First-principles data

| crystal | space group | case | method | avg. 1NN radial relaxation around the defect (+ outward, − inward) [Å] | greatest distance moved by any host atom [Å] |
|---|---|---|---|---|---|
| 1T-PtSe$_{2}$ | P-3m1 | neutral point defect Se$_\text{Pt}$, 27-atom supercell at +1.5% (0001) epitaxial strain | PBE+D3(BJ) | 0.184 | 0.184 |
| SnSi11 | P-4m2 | neutral Si vacancy (site 6 of 6), 24-atom cell | PBEsol | -0.158 | 1.024 |
| HfTiO4 | Pmc21 | neutral O vacancy (next to 2 Ti), 24-atom cell | PBEsol | -0.025 | 0.155 |
| InN$_{3}$Sc$_{2}$ | I4/mmm | neutral point defect In$_\text{Sc}$, supercell size: 30 atoms | PBE | 0.058 | 0.084 |
| NbO$_{8}$Ru$_{3}$ | Cmmm | neutral point defect V$_\text{Ru}$ (site 1 of 2), supercell size: 24 atoms | PBE | 0.172 | 0.300 |
| ordered Ga$_{0.75}$Al$_{0.25}$As | P3m1 | neutral point defect V$_\text{Ga}$ (site 2 of 3), supercell size: 32 atoms | PBE | -0.177 | 0.190 |
| H2MnO2 | C2/m | neutral H vacancy, 30-atom cell | rev-vdW-DF2 | 0.131 | 0.490 |
| S$_{2}$Se$_{2}$TiZr | P-3m1 | neutral point defect V$_\text{Se}$, supercell size: 24 atoms | PBE+D3(BJ) | 0.190 | 0.198 |
| CaO$_{4}$S | F-43m | neutral point defect V$_\text{O}$, supercell size: 24 atoms | PBE | -0.320 | 0.320 |
| zinc-blende AlAs | F-43m | neutral point defect V$_\text{Al}$, supercell size: 32 atoms | r2SCAN | -0.020 | 0.026 |
| MoS$_{3}$ | Imma | neutral point defect Mo$_\text{S}$ (3-fold site), supercell size: 32 atoms | PBEsol | -0.026 | 0.657 |
| Al4HfZrC5 | R3m | neutral C vacancy (site 1 of 5), 33-atom cell | PBEsol | 0.132 | 0.155 |
| diamond-cubic Ge | - | neutral point defect V$_\text{Ge}$, supercell size: 32 atoms | PBEsol | -0.422 | 0.422 |
| GeO$_{8}$Si$_{2}$Sn | Cmmm | neutral point defect V$_\text{O}$ (next to 1 O, 2 Si and 1 Sn), supercell size: 24 atoms | PBE | -0.222 | 0.808 |
| ordered V$_{3}$Ge$_{0.5}$Si$_{0.5}$ | Pm-3 | neutral point defect Vac$_\text{Si}$, supercell size: 32 atoms | PBE | 0.049 | 0.066 |
| SiGe | R3m | neutral Ge-on-Si antisite (next to 1 Ge and 3 Si), under +2.4% of biaxial strain in the (0001) plane ({111} on the underlying cubic axes), 32-atom cell | PBEsol | 0.041 | 0.041 |